Relaxed structures from a DFT study of interstitial Cl near the interface of amorphous HfO2 on amorphous InGaZn4O7

They can include metastable forms and reference structures, such as a clean host or a free molecule. Learned potentials proposed many of the starting structures, and made any amorphous part.

A periodic cell (ClGa11Hf40In11O157Zn44, charge +2, net moment 1 μB), relaxed in HSE06:
264
Lattice="11 0 0 0 11 0 0 0 26.5684" pbc="T T T"
O 4.489 8.631 -0.002
Cl 7.326 8.378 0.188
O 3.041 6.489 0.584
O 10.981 7.085 0.56
In 1.473 2.542 0.818
Zn 7.852 6.082 1.046
O 9.764 9.496 1.049
Zn 6.22 1.834 1.137
Zn 0.163 10.79 1.064
O 1.403 4.501 1.434
O 6.147 5.138 1.396
Zn 3.002 8.408 1.35
O 4.908 0.235 1.533
O 1.866 9.92 1.518
O 5.545 10.094 1.62
In 7.979 10.37 1.649
Zn 4.52 6.078 1.913
O 10.925 1.606 2.024
O 7.919 1.34 2.208
Zn 10.22 7.897 2.239
Zn 3.071 0.053 2.407
O 2.623 1.919 2.496
O 8.555 6.954 2.588
O 8.821 4.04 2.714
Ga 9.346 2.313 2.751
Zn 6.824 4.037 2.881
O 4.155 7.76 2.882
O 5.6 2.5 2.953
Zn 1.508 5.23 3.153
O 3.575 5.359 3.55
Zn 5.456 8.929 3.633
O 7.153 9.818 3.565
Zn 0.967 1.96 3.737
In 3.727 3.26 3.721
O 0.193 6.551 3.689
O 10.272 9.188 4.025
In 9.001 5.691 4.139
O 4.105 10.582 4.068
Zn 5.627 0.876 4.269
O 1.687 3.633 4.387
O 9.988 1.886 4.515
O 7.01 4.916 4.627
Ga 3.537 6.99 4.635
O 2.222 8.445 4.648
Ga 0.453 7.98 4.816
Zn 8.339 8.931 4.803
Zn 10.251 10.98 4.791
O 1.373 0.387 5.116
O 4.731 2.412 5.347
Ga 2.793 10.09 5.259
O 5.135 7.69 5.412
Zn 6.282 3.516 5.695
O 8.264 7.225 5.69
O 10.03 5.01 5.849
Zn 1.039 4.762 5.853
Zn 6.484 6.311 6.018
Zn 9.581 3.105 6.112
O 2.481 6.137 6.133
O 8.911 10.432 6.138
O 6.026 0.026 6.197
O 0.123 7.938 6.622
Ga 1.227 1.441 6.672
O 7.776 2.494 6.716
Zn 5.348 9.12 6.819
Ga 7.674 0.589 6.912
Zn 4.68 1.311 6.903
O 0.506 3.09 6.904
O 5.439 4.82 6.996
O 3.369 9.614 6.953
In 9.464 6.607 7.356
Zn 10.275 9.622 7.444
O 2.846 1.185 7.494
Zn 3.682 5.365 7.529
Zn 1.934 7.71 7.639
O 0.054 0.434 7.67
O 7.752 5.551 8.127
O 6.258 8.394 8.365
In 6.598 3.789 8.522
Ga 2.665 10.535 8.548
O 5.26 2.151 8.558
O 7.617 0.315 8.713
Zn 0.645 3.955 8.718
O 10.761 5.673 8.726
O 9.364 8.455 8.746
O 3.415 6.969 8.777
O 1.359 9.242 8.803
O 2.618 4.229 8.912
Zn 3.305 2.434 9.256
Ga 0.228 0.998 9.43
In 6.79 6.563 9.644
Zn 4.577 8.369 9.642
Zn 5.727 0.639 9.681
O 4.182 10.313 9.664
O 10.678 2.671 9.801
In 7.692 9.432 9.804
O 2.014 0.856 9.877
O 5.372 5.017 10.083
In 10.887 9.03 10.332
O 10.05 10.974 10.339
Zn 8.281 1.419 10.424
In 3.307 5.61 10.448
O 7.374 3.187 10.454
Ga 10.313 5.991 10.461
O 8.482 6.18 10.905
O 6.216 8.124 10.889
O 0.54 7.218 11.03
O 6.935 0.072 11.101
O 4.072 2.166 11.062
Zn 5.569 3.423 11.392
O 8.968 8.947 11.491
In 3.311 0.054 11.573
Zn 8.477 4.335 11.644
O 3.745 7.364 11.584
O 10.495 4.62 11.702
Zn 10.771 2.68 11.765
O 1.543 9.922 11.94
Zn 2.031 8.065 12.119
O 2.43 4.748 12.154
O 9.098 1.662 12.302
Zn 9.428 10.7 12.251
Zn 2.746 2.747 12.423
Zn 8.309 7.458 12.539
Ga 5.179 8.05 12.577
O 4.742 9.846 12.621
O 1.024 1.911 12.975
Zn 6.414 10.84 12.95
Zn 0.589 5.49 13.091
O 5.15 4.025 13.214
O 6.532 7.042 13.377
O 3.696 1.003 13.462
O 8.21 4.138 13.558
O 1.436 7.17 13.715
Zn 1.034 10.903 13.711
O 6.558 1.648 13.813
Zn 3.498 5.007 13.807
Ga 8.282 2.311 13.872
Zn 6.517 5.12 13.934
O 9.552 6.693 13.878
O 10.196 10.003 13.878
Zn 10.753 8.149 14.301
O 7.172 9.585 14.264
O 2.93 3.194 14.458
O 10.937 4.308 14.639
O 4.495 8.147 14.614
Zn 4.066 10.287 14.59
Hf 4.808 2.23 14.694
O 2.193 9.743 14.892
Hf 1.091 2.693 15.004
O 9.32 1.552 15.184
Hf 9.273 5.281 15.335
Hf 2.563 7.724 15.389
Hf 8.736 10.317 15.374
O 3.043 5.761 15.511
Hf 6.502 7.84 15.494
O 0.961 0.848 15.598
O 7.256 5.899 15.593
O 4.764 0.671 16.002
O 5.066 3.769 16.053
O 0.623 7.926 16.117
O 8.457 8.339 16.099
O 8.181 3.774 16.224
O 7.533 0.457 16.536
O 10.243 9.981 16.618
O 1.782 3.282 16.831
Hf 1.297 10.26 16.861
O 5.375 6.554 16.985
O 5.833 9.085 16.958
O 9.792 6.011 17.146
Hf 8.73 2.067 17.198
Hf 3.337 4.592 17.163
O 2.874 8.734 17.169
Hf 6.558 4.693 17.336
Hf 10.084 8.019 17.444
Hf 5.835 0.036 17.648
O 10.23 3.472 18.048
O 1.919 0.662 18.098
Hf 4.45 7.893 18.155
O 10.119 0.999 18.295
O 7.22 2.825 18.298
O 2.966 6.195 18.349
Hf 0.872 2.258 18.531
O 4.864 4.231 18.5
O 0.311 9.355 18.644
O 7.644 5.793 18.751
O 8.725 8.625 18.892
O 4.697 9.844 18.933
O 7.462 0.212 18.998
O 5.069 1.44 19.191
O 2.296 3.759 19.205
Hf 9.526 5.042 19.179
O 0.302 6.817 19.351
Hf 9.342 10.559 19.557
O 5.567 7.335 19.791
Hf 4.155 3.168 20.067
Hf 1.83 5.643 20.074
Hf 7.621 7.542 20.171
Hf 7.174 1.916 20.255
O 8.612 3.572 20.374
Hf 1.019 8.711 20.377
O 0.564 1.943 20.534
Hf 4.319 10.914 20.536
O 2.701 7.515 20.65
O 2.363 10.24 20.645
O 10.898 4.604 20.744
O 8.942 1.067 20.829
O 9.013 6.359 20.846
O 3.285 1.617 21.145
O 5.878 3.342 21.073
O 10.825 10.275 21.064
O 3.537 4.925 21.195
O 8.344 9.426 21.293
O 6.138 0.453 21.396
Hf 9.946 2.675 21.596
Hf 4.649 7.294 21.643
O 4.766 9.344 21.779
Hf 1.533 0.686 21.852
O 6.725 7.787 22.058
O 10.89 7.905 22.091
O 1.365 5.872 22.309
Hf 10.191 5.811 22.403
Hf 6.683 9.887 22.518
O 7.846 2.428 22.668
O 5.59 5.805 22.762
O 1.635 3.14 22.938
Hf 6.508 3.982 22.906
Hf 9.921 9.765 22.896
O 10.775 1.079 22.998
Hf 2.875 4.566 23.108
O 1.394 9.694 23.053
O 8.133 5.395 23.162
O 10.213 3.905 23.257
O 3.518 7.359 23.328
Hf 1.49 7.642 23.472
O 4.549 3.407 23.589
O 8.254 10.75 23.597
O 2.405 0.878 23.754
O 8.754 8.115 23.872
Hf 7.08 6.905 23.996
O 5.692 0.637 24.219
O 5.966 8.839 24.265
Hf 0.437 2.463 24.517
O 10.974 6.647 24.502
Hf 7.763 1.475 24.558
Hf 4.004 1.856 24.83
O 2.491 5.654 24.798
O 7.072 3.487 24.884
O 10.699 9.515 24.856
Zn 9.086 4.282 25.04
Hf 1.778 10.386 25.002
O 9.459 2.143 25.193
O 5.652 6.135 25.342
O 2.147 8.389 25.276
Hf 3.933 7.159 25.382
O 2.355 2.865 25.537
Hf 9.779 7.921 25.684
Hf 5.538 10.165 25.716
O 3.655 10.972 25.738
O 0.046 4.065 25.8
O 8.511 6.105 25.761
O 0.789 0.851 26.044
Zn 5.801 4.34 26.142
O 7.126 0.366 26.38
O 4.986 2.603 26.437
Hf 1.144 5.649 26.365

A periodic cell (ClGa11Hf40In11O157Zn44, charge +2, net moment 1 μB), relaxed in HSE06:
264
Lattice="11 0 0 0 11 0 0 0 26.5684" pbc="T T T"
O 4.272 8.753 0.238
O 3.053 6.55 0.625
O 0.094 7.142 0.611
Cl 6.58 8.28 0.842
In 1.45 2.509 0.854
O 9.672 9.423 0.935
Zn 7.812 6.1 1.078
Zn 0.139 10.74 1.06
Zn 6.031 1.664 1.298
O 1.417 4.483 1.447
O 6.134 5.098 1.427
O 5.277 10.83 1.437
O 1.867 9.96 1.521
Zn 2.74 8.29 1.573
In 7.926 10.406 1.584
Zn 3.391 0.086 2.005
O 10.926 1.545 2.035
Zn 4.518 6.074 1.959
O 7.939 1.38 2.118
Zn 10.22 7.888 2.269
O 2.69 1.868 2.432
O 8.567 6.952 2.595
O 8.855 4.042 2.708
Ga 9.354 2.303 2.755
Zn 6.861 3.994 2.887
O 4.164 7.774 2.936
O 5.6 2.506 3.009
Zn 5.365 9.255 3.03
Zn 1.513 5.193 3.185
O 7.126 9.907 3.505
O 3.559 5.353 3.593
Zn 1.034 1.836 3.709
In 3.716 3.217 3.747
O 0.206 6.528 3.692
O 4.09 10.623 3.937
O 10.276 9.159 3.972
In 8.996 5.674 4.149
Zn 5.661 0.808 4.26
O 1.676 3.559 4.371
O 9.968 1.854 4.508
O 7.035 4.845 4.656
Ga 3.589 6.991 4.686
O 2.232 8.416 4.672
Zn 8.25 8.912 4.734
Ga 0.454 7.963 4.815
Zn 10.221 10.947 4.758
O 1.36 0.364 5.105
Ga 2.824 10.104 5.148
O 4.698 2.328 5.358
O 5.079 7.492 5.643
Zn 6.242 3.44 5.677
O 8.262 7.215 5.65
O 10.024 4.986 5.849
Zn 1.029 4.703 5.859
Zn 9.561 3.081 6.093
Zn 6.504 6.221 6.073
O 8.906 10.384 6.108
O 2.42 6.093 6.209
O 6.072 10.994 6.164
O 0.087 7.906 6.604
Ga 1.201 1.412 6.662
O 7.773 2.465 6.729
Zn 5.413 9.102 6.694
Ga 7.696 0.561 6.906
Zn 4.639 1.188 6.891
O 0.468 3.054 6.903
O 3.482 9.789 6.856
O 5.413 4.7 7.013
In 9.451 6.587 7.335
Zn 10.26 9.589 7.42
O 2.801 1.235 7.53
Zn 3.686 5.316 7.535
O 0.056 0.382 7.675
Zn 1.845 7.545 7.677
O 7.714 5.537 8.062
O 6.343 8.408 8.304
O 5.265 2.061 8.533
In 6.598 3.705 8.493
Ga 2.666 10.51 8.489
O 7.671 0.287 8.709
Zn 0.646 3.926 8.714
O 10.769 5.66 8.714
O 9.403 8.414 8.748
O 1.41 9.164 8.749
O 2.615 4.197 8.913
O 3.421 6.94 8.853
Zn 3.315 2.396 9.232
Ga 0.234 0.958 9.431
Zn 4.64 8.385 9.397
In 6.771 6.495 9.622
O 4.181 10.276 9.615
Zn 5.729 0.581 9.668
O 10.693 2.633 9.799
In 7.72 9.385 9.767
O 2.009 0.767 9.89
O 5.364 4.95 10.065
In 10.952 8.996 10.324
Zn 8.269 1.377 10.409
O 7.375 3.149 10.431
O 10.083 10.911 10.35
In 3.311 5.542 10.472
Ga 10.305 5.965 10.451
O 6.06 8.032 10.809
O 8.462 6.158 10.882
O 4.073 2.109 11.043
O 0.552 7.17 11.039
O 6.929 0.001 11.083
Zn 5.567 3.372 11.378
O 8.937 8.899 11.474
In 3.303 10.991 11.541
Zn 8.449 4.31 11.632
O 10.446 4.593 11.696
Zn 10.771 2.657 11.76
O 1.563 9.809 11.925
O 3.712 6.946 12.05
O 2.309 4.62 12.087
Zn 2.055 7.968 12.178
Zn 9.404 10.653 12.23
O 9.087 1.629 12.275
Zn 2.739 2.685 12.402
Zn 8.313 7.424 12.543
Ga 5.176 7.974 12.522
O 4.705 9.754 12.579
Zn 6.366 10.797 12.927
O 1.009 1.853 12.974
Zn 0.562 5.456 13.084
O 5.138 4.023 13.178
O 3.698 0.95 13.446
O 6.537 7.059 13.39
O 8.183 4.127 13.551
Zn 3.482 5.11 13.629
Zn 1.027 10.88 13.697
O 6.534 1.63 13.762
Ga 8.258 2.295 13.83
O 1.383 7.131 13.779
Zn 6.491 5.117 13.941
O 9.542 6.687 13.886
O 10.187 9.992 13.869
Zn 10.746 8.144 14.32
O 7.144 9.606 14.283
O 2.94 3.206 14.419
O 10.916 4.284 14.643
Zn 4.063 10.265 14.598
Hf 4.797 2.235 14.661
O 4.498 8.217 14.735
O 2.169 9.737 14.894
Hf 1.113 2.696 14.977
O 9.281 1.544 15.159
Hf 9.266 5.284 15.339
O 3.093 5.767 15.429
Hf 2.569 7.726 15.423
Hf 8.722 10.342 15.358
Hf 6.476 7.859 15.512
O 0.951 0.866 15.604
O 7.243 5.914 15.593
O 4.762 0.686 15.999
O 5.082 3.761 16.026
O 8.451 8.364 16.102
O 8.18 3.789 16.224
O 0.626 7.978 16.158
O 7.529 0.469 16.55
O 10.217 10.025 16.629
O 1.798 3.307 16.816
Hf 1.286 10.276 16.857
O 5.366 6.565 17.023
O 5.858 9.092 17.017
Hf 3.37 4.601 17.068
O 9.807 6.044 17.141
Hf 8.726 2.087 17.177
O 2.888 8.754 17.199
Hf 6.566 4.718 17.343
Hf 10.05 8.059 17.428
Hf 5.831 0.051 17.64
O 10.224 3.509 18.048
O 1.903 0.692 18.096
Hf 4.451 7.913 18.202
O 10.112 1.044 18.298
O 7.223 2.822 18.296
O 2.953 6.189 18.279
Hf 0.88 2.303 18.515
O 4.854 4.242 18.475
O 0.303 9.385 18.637
O 7.649 5.758 18.725
O 8.739 8.646 18.933
O 7.45 0.224 19.014
O 4.695 9.874 18.951
O 5.077 1.475 19.209
O 2.288 3.77 19.23
Hf 9.499 5.073 19.163
O 0.325 6.872 19.408
Hf 9.336 10.601 19.527
O 5.655 7.433 19.865
Hf 1.882 5.684 20.019
Hf 4.163 3.217 20.058
Hf 7.17 1.951 20.246
Hf 7.664 7.706 20.335
Hf 1.035 8.728 20.346
O 8.597 3.597 20.377
O 0.571 1.994 20.539
O 2.791 7.583 20.521
Hf 4.32 10.956 20.528
O 2.374 10.281 20.585
O 10.892 4.632 20.736
O 8.938 1.087 20.835
O 8.981 6.383 20.879
O 10.854 10.337 21.008
O 5.88 3.377 21.091
O 3.577 5.015 21.146
O 3.295 1.655 21.157
O 8.339 9.484 21.331
O 6.147 0.475 21.409
Hf 9.931 2.7 21.581
Hf 4.665 7.39 21.67
Hf 1.554 0.708 21.794
O 4.705 9.431 21.867
O 10.841 7.995 22.117
O 1.366 5.994 22.277
O 6.698 7.939 22.26
Hf 10.253 5.81 22.352
O 7.852 2.474 22.686
Hf 6.556 10.044 22.687
O 5.575 5.861 22.793
Hf 9.954 9.946 22.821
Hf 6.549 4.027 22.921
O 10.808 1.109 22.976
O 1.742 3.35 23.049
O 1.457 9.77 22.989
Hf 3.004 4.769 23.104
O 10.23 3.935 23.229
O 8.133 5.472 23.264
O 3.418 7.253 23.267
Hf 1.425 7.74 23.492
O 8.288 10.855 23.541
O 4.6 3.47 23.62
O 2.362 0.984 23.741
O 8.834 8.179 23.833
Hf 7.008 6.93 24.138
O 5.7 0.499 24.184
Hf 0.496 2.541 24.497
O 0.018 6.67 24.545
O 5.504 8.675 24.529
Hf 7.8 1.508 24.626
Hf 3.96 1.928 24.8
O 10.795 9.484 24.773
O 7.122 3.53 24.914
O 2.589 5.681 24.888
O 8.027 8.671 24.946
Zn 9.1 4.351 25.021
Hf 1.766 10.466 24.967
O 9.508 2.171 25.151
O 2.268 8.494 25.243
Hf 3.971 7.253 25.339
O 5.611 6.075 25.411
O 2.381 2.877 25.616
O 3.594 0.066 25.769
O 0.049 4.114 25.778
O 8.511 6.244 25.832
Hf 9.861 7.949 25.756
Hf 5.455 10.273 25.901
O 0.755 0.869 26.034
Zn 5.819 4.265 26.207
O 7.254 0.239 26.268
O 5.075 2.468 26.387
Hf 1.205 5.649 26.398

A periodic cell (ClGa11Hf40In11O157Zn44, charge +1), relaxed in HSE06:
264
Lattice="11 0 0 0 11 0 0 0 26.5684" pbc="T T T"
O 4.587 8.588 0.116
O 7.466 8.791 0.131
Zn 6.891 6.931 0.398
O 2.908 6.562 0.537
O 10.783 7.252 0.591
In 1.517 2.722 0.744
Zn 0.092 10.978 1.005
O 9.725 9.659 1.108
O 1.877 10.06 1.055
Zn 3.43 0.296 1.315
Zn 6.105 1.812 1.284
O 6.035 5.423 1.251
Zn 2.787 8.408 1.255
O 1.29 4.645 1.377
O 5.492 10.777 1.482
In 7.859 10.488 1.551
Zn 4.307 6.029 1.897
O 7.96 1.521 2.037
O 10.982 1.735 1.981
O 2.755 1.857 2.232
Zn 10.212 8.098 2.283
O 5.563 3.066 2.645
O 8.39 7.051 2.637
Ga 9.374 2.441 2.674
O 8.939 4.194 2.663
Zn 6.942 4.378 2.677
Zn 4.951 9.365 2.657
O 4.026 7.761 2.827
Cl 6.858 7.527 3.091
Zn 1.475 5.17 3.171
Zn 1.089 1.721 3.633
In 3.804 3.141 3.64
O 3.486 5.349 3.56
O 0.1 6.535 3.675
O 7.596 10.365 3.758
O 10.224 9.15 4.011
O 4.258 10.471 4.076
In 9.132 5.623 4.207
O 1.763 3.465 4.292
Zn 5.973 0.321 4.448
O 9.925 1.867 4.428
Zn 9.541 10.998 4.449
O 7.153 4.86 4.625
O 2.205 8.378 4.617
Ga 3.554 6.947 4.654
Ga 0.426 7.978 4.821
O 1.557 0.381 5.026
Zn 8.231 8.9 4.975
O 5.037 2.069 5.069
Ga 2.87 10.033 5.148
Zn 6.399 3.355 5.497
O 5.064 7.379 5.644
O 8.346 7.15 5.681
Zn 1.133 4.596 5.836
O 10.121 4.908 5.9
Zn 9.634 2.993 6.094
O 2.45 6.04 6.144
Zn 6.527 6.122 6.085
O 8.912 10.371 6.229
O 6.058 10.82 6.427
Ga 1.283 1.306 6.596
O 0.145 7.889 6.624
O 7.822 2.396 6.742
Zn 4.721 1.287 6.801
Zn 5.301 8.929 6.836
O 0.56 2.958 6.868
O 5.405 4.511 6.891
O 3.323 9.498 6.903
Ga 7.692 0.509 7.031
In 9.513 6.544 7.371
Zn 10.325 9.566 7.411
O 2.914 1.123 7.455
Zn 3.743 5.301 7.468
Zn 2.035 7.686 7.562
O 0.164 0.322 7.674
O 7.669 5.528 7.988
In 6.615 3.676 8.444
O 6.301 8.312 8.406
O 5.299 2.026 8.525
Ga 2.708 10.463 8.506
Zn 0.683 3.867 8.675
O 10.733 5.55 8.738
O 3.492 6.887 8.744
O 9.404 8.39 8.742
O 7.713 0.263 8.817
O 1.448 9.133 8.837
O 2.644 4.154 8.884
Zn 3.353 2.359 9.207
Ga 0.286 0.926 9.421
In 6.785 6.489 9.608
Zn 5.751 0.543 9.679
Zn 4.597 8.297 9.669
O 4.214 10.233 9.65
O 10.728 2.598 9.788
In 7.72 9.35 9.835
O 2.075 0.787 9.85
O 5.382 4.944 10.036
In 10.928 8.955 10.3
O 7.389 3.143 10.419
In 3.32 5.545 10.409
O 10.14 10.903 10.371
Zn 8.278 1.367 10.465
Ga 10.329 5.916 10.464
O 8.485 6.111 10.862
O 6.255 8.041 10.917
O 4.092 2.125 11.043
O 0.558 7.14 11.031
O 6.938 0.006 11.138
Zn 5.582 3.384 11.362
O 9.007 8.883 11.496
In 3.338 0.006 11.553
Zn 8.479 4.274 11.63
O 3.769 7.305 11.568
Zn 10.794 2.618 11.748
O 10.494 4.555 11.712
O 1.582 9.873 11.954
O 2.443 4.706 12.133
Zn 2.056 8.014 12.105
O 9.117 1.612 12.31
Zn 9.473 10.639 12.251
Zn 2.77 2.701 12.404
Zn 8.306 7.395 12.51
Ga 5.199 8.004 12.573
O 4.755 9.796 12.618
O 1.048 1.863 12.97
Zn 6.422 10.804 12.98
Zn 0.609 5.452 13.075
O 5.165 3.993 13.195
O 6.549 7.014 13.398
O 3.739 0.97 13.452
O 8.211 4.099 13.547
O 1.456 7.135 13.709
Zn 1.059 10.863 13.705
O 6.579 1.619 13.832
Zn 3.506 4.971 13.79
Ga 8.304 2.274 13.883
Zn 6.518 5.088 13.942
O 9.565 6.655 13.851
O 10.213 9.969 13.901
Zn 10.761 8.106 14.301
O 7.187 9.57 14.304
O 2.943 3.16 14.438
O 10.951 4.273 14.626
O 4.518 8.129 14.628
Zn 4.083 10.261 14.583
Hf 4.825 2.21 14.695
O 2.213 9.719 14.89
Hf 1.107 2.66 14.996
O 9.346 1.532 15.202
Hf 9.277 5.244 15.304
Hf 2.585 7.7 15.379
Hf 8.769 10.283 15.412
O 3.057 5.734 15.499
Hf 6.53 7.83 15.511
O 0.984 0.82 15.603
O 7.263 5.88 15.592
O 4.778 0.658 16.012
O 5.07 3.758 16.053
O 0.647 7.896 16.109
O 8.487 8.313 16.113
O 8.179 3.747 16.209
O 7.558 0.435 16.564
O 10.28 9.947 16.661
O 1.803 3.257 16.819
Hf 1.329 10.234 16.865
O 5.383 6.555 16.989
O 5.865 9.079 16.993
O 9.792 5.984 17.092
O 2.906 8.725 17.15
Hf 8.739 2.064 17.213
Hf 3.341 4.591 17.17
Hf 6.573 4.696 17.34
Hf 10.145 7.97 17.477
Hf 5.842 0.04 17.665
O 10.239 3.467 18.047
O 1.931 0.64 18.114
Hf 4.466 7.899 18.157
O 10.13 0.987 18.305
O 7.231 2.844 18.307
O 2.968 6.203 18.358
Hf 0.878 2.243 18.524
O 4.871 4.252 18.501
O 7.667 5.827 18.72
O 0.425 9.274 18.655
O 8.768 8.649 18.891
O 7.453 0.249 19.029
O 4.68 9.866 18.95
Hf 9.568 5.09 19.142
O 5.066 1.47 19.198
O 2.295 3.78 19.181
O 0.214 6.688 19.225
Hf 9.313 10.584 19.6
O 5.561 7.354 19.808
Hf 4.146 3.205 20.077
Hf 1.808 5.647 20.072
Hf 7.628 7.59 20.163
Hf 7.18 1.979 20.28
O 8.629 3.622 20.367
Hf 1.062 8.81 20.441
O 0.579 1.962 20.525
Hf 4.335 10.966 20.554
O 10.91 4.625 20.748
O 2.676 7.52 20.663
O 8.946 1.126 20.839
O 9.002 6.394 20.834
O 2.382 10.29 20.76
O 5.876 3.423 21.055
O 10.828 10.332 21.08
O 3.307 1.663 21.171
O 3.46 4.867 21.255
O 8.335 9.49 21.274
O 6.139 0.513 21.417
Hf 9.969 2.736 21.567
Hf 4.643 7.377 21.666
O 4.784 9.403 21.798
Hf 1.548 0.778 21.933
O 6.734 7.865 22.036
O 10.911 7.912 22.055
O 1.351 5.861 22.345
Hf 10.173 5.858 22.394
O 7.805 2.517 22.641
Hf 6.697 9.957 22.558
O 5.589 5.889 22.756
O 1.587 3.012 22.865
Hf 6.491 4.062 22.891
O 10.775 1.119 23.037
Hf 9.951 9.841 22.955
O 10.207 3.954 23.237
Hf 2.781 4.488 23.161
O 8.158 5.46 23.156
O 1.25 9.707 23.154
O 3.511 7.493 23.348
Hf 1.454 7.634 23.501
O 8.279 10.884 23.545
O 4.553 3.44 23.58
O 2.54 0.739 23.784
O 8.728 8.306 23.859
Hf 7.097 7.007 23.952
O 5.691 0.592 24.22
O 5.985 8.848 24.305
Hf 0.332 2.559 24.527
O 10.906 6.761 24.529
Hf 7.746 1.554 24.559
Hf 4.045 1.825 24.775
O 2.422 5.752 24.764
O 7.069 3.609 24.886
Zn 9.001 4.468 25.043
O 10.617 9.697 24.997
Hf 1.722 10.408 25.121
O 9.423 2.239 25.206
O 5.65 6.221 25.337
O 2.133 8.421 25.315
O 2.352 2.985 25.373
Hf 3.909 7.232 25.368
O 8.338 6.424 25.666
O 10.954 4.221 25.753
Hf 9.487 8.226 25.845
Hf 5.701 10.149 25.847
O 3.719 0.045 25.909
O 0.793 1.033 26.012
Zn 5.777 4.309 26.19
O 7.247 0.448 26.254
Hf 0.98 5.851 26.309
O 4.988 2.543 26.404
